DFT results

## Y₂TlLiS₄ in Cmcm, No. 63
r2SCAN with spin–orbit coupling results
spin-splitting energy ΔE (VB): 0.00 meV
VB spin-splitting coefficient α: 0.00 eV Å
spin splitting of the conduction band: 0.00 meV
spin-splitting strength α in the conduction band: 0.00 eV Å

## AgSrLiGeS₄ in I4̄, No. 82
r2SCAN with spin–orbit coupling results
spin-splitting energy ΔE (VB): 0.00 meV
spin splitting of the conduction band: 0.00 meV

## TlLiRbF₅ in C2/c, No. 15
r2SCAN with spin–orbit coupling results
spin-splitting energy ΔE (VB): 0.00 meV
VB spin-splitting coefficient α: 0.00 eV Å
spin splitting of the conduction band: 0.00 meV
spin-splitting strength α in the conduction band: 0.00 eV Å

## BeSiO₃ in Ibam, No. 72
r2SCAN with spin–orbit coupling results
spin-splitting energy ΔE (VB): 0.00 meV
VB spin-splitting coefficient α: 0.00 eV Å
spin splitting of the conduction band: 0.00 meV
spin-splitting strength α in the conduction band: 0.00 eV Å

## CuNa₂CsO₂ in I4/mmm, No. 139
r2SCAN with spin–orbit coupling results
spin-splitting energy ΔE (VB): 0.00 meV
VB spin-splitting coefficient α: 0.00 eV Å
spin splitting of the conduction band: 0.00 meV
spin-splitting strength α in the conduction band: 0.00 eV Å

## Bi₂LaSrS₆ in P2₁/c, No. 14
r2SCAN with spin–orbit coupling results
spin-splitting energy ΔE (VB): 0.00 meV
VB spin-splitting coefficient α: 0.00 eV Å
spin splitting of the conduction band: 0.00 meV
spin-splitting strength α in the conduction band: 0.00 eV Å

## beryllium hydroxide in P4₁2₁2, No. 92
r2SCAN with spin–orbit coupling results
spin-splitting energy ΔE (VB): 6 meV
spin splitting of the conduction band: 0.00 meV

## C32H34Cl4O6W2 in P-1
r2SCAN with spin–orbit coupling results
spin-splitting energy ΔE (VB): 0.00 meV
VB spin-splitting coefficient α: 0.00 eV Å
spin splitting of the conduction band: 0.00 meV
spin-splitting strength α in the conduction band: 0.00 eV Å

## Rb3Ta(O2)4 in I-42m
r2SCAN with spin–orbit coupling results
spin-splitting energy ΔE (VB): 0.00 meV
spin splitting of the conduction band: 0.00 meV

## PaLi₇O₆ in P1, No. 1
r2SCAN with spin–orbit coupling results
spin-splitting energy ΔE (VB): 18 meV
VB spin-splitting coefficient α: 0.14 eV Å
spin splitting of the conduction band: 10 meV

## Al₄ZnSr₃O₁₀ in Pca2₁, No. 29
r2SCAN with spin–orbit coupling results
spin-splitting energy ΔE (VB): 3 meV
spin splitting of the conduction band: 0.00 meV

## C₁₅H₉F₅N₂O in P1̄, No. 2
r2SCAN with spin–orbit coupling results
spin-splitting energy ΔE (VB): 0.00 meV
VB spin-splitting coefficient α: 0.00 eV Å
spin splitting of the conduction band: 0.00 meV
spin-splitting strength α in the conduction band: 0.00 eV Å

## HfCaGeO₅ in C2/c, No. 15
r2SCAN with spin–orbit coupling results
spin-splitting energy ΔE (VB): 0.00 meV
VB spin-splitting coefficient α: 0.00 eV Å
spin splitting of the conduction band: 0.00 meV
spin-splitting strength α in the conduction band: 0.00 eV Å

## C₁₃H₁₉BO₃ in P1̄, No. 2
r2SCAN with spin–orbit coupling results
spin-splitting energy ΔE (VB): 0.00 meV
VB spin-splitting coefficient α: 0.00 eV Å
spin splitting of the conduction band: 0.00 meV
spin-splitting strength α in the conduction band: 0.00 eV Å

## C₇H₁₁LaN₁₀O₆ in I2₁2₁2₁, No. 24
r2SCAN with spin–orbit coupling results
spin-splitting energy ΔE (VB): 0.00 meV
spin splitting of the conduction band: 0.00 meV

## BaHfB₂O₆ in R3̄, No. 148
r2SCAN with spin–orbit coupling results
spin-splitting energy ΔE (VB): 0.00 meV
VB spin-splitting coefficient α: 0.00 eV Å
spin splitting of the conduction band: 0.00 meV
spin-splitting strength α in the conduction band: 0.00 eV Å

## Tl2Ag2ZrS4 in C2/m
r2SCAN with spin–orbit coupling results
spin-splitting energy ΔE (VB): 0.00 meV
VB spin-splitting coefficient α: 0.00 eV Å
spin splitting of the conduction band: 0.00 meV
spin-splitting strength α in the conduction band: 0.00 eV Å

## cesium silver bismuth iodide in Fm3̄m, No. 225
r2SCAN with spin–orbit coupling results
spin-splitting energy ΔE (VB): 0.00 meV
VB spin-splitting coefficient α: 0.00 eV Å
spin splitting of the conduction band: 0.00 meV
spin-splitting strength α in the conduction band: 0.00 eV Å

## BiCaNaO₃ in C2/c, No. 15
r2SCAN with spin–orbit coupling results
spin-splitting energy ΔE (VB): 0.00 meV
VB spin-splitting coefficient α: 0.00 eV Å
spin splitting of the conduction band: 0.00 meV
spin-splitting strength α in the conduction band: 0.00 eV Å

## LuNaRb₂Cl₆ in Fm3̄m, No. 225
r2SCAN with spin–orbit coupling results
spin-splitting energy ΔE (VB): 0.00 meV
VB spin-splitting coefficient α: 0.00 eV Å
spin splitting of the conduction band: 0.00 meV
spin-splitting strength α in the conduction band: 0.00 eV Å

## thermessaite (K₂AlSO₄F₃)
r2SCAN with spin–orbit coupling results
spin-splitting energy ΔE (VB): 0.00 meV
VB spin-splitting coefficient α: 0.00 eV Å
spin splitting of the conduction band: 0.00 meV
spin-splitting strength α in the conduction band: 0.00 eV Å

## C₂₀H₂₄Mo₂N₂O₈ in P1̄, No. 2
r2SCAN with spin–orbit coupling results
spin-splitting energy ΔE (VB): 0.00 meV
VB spin-splitting coefficient α: 0.00 eV Å
spin splitting of the conduction band: 0.00 meV
spin-splitting strength α in the conduction band: 0.00 eV Å

## Au₃TlO₆ in C2/m, No. 12
r2SCAN with spin–orbit coupling results
spin-splitting energy ΔE (VB): 0.00 meV
VB spin-splitting coefficient α: 0.00 eV Å
spin splitting of the conduction band: 0.00 meV
spin-splitting strength α in the conduction band: 0.00 eV Å

## RbAcH₂F₆ in C2/c, No. 15
r2SCAN with spin–orbit coupling results
spin-splitting energy ΔE (VB): 0.00 meV
VB spin-splitting coefficient α: 0.00 eV Å
spin splitting of the conduction band: 0.00 meV
spin-splitting strength α in the conduction band: 0.00 eV Å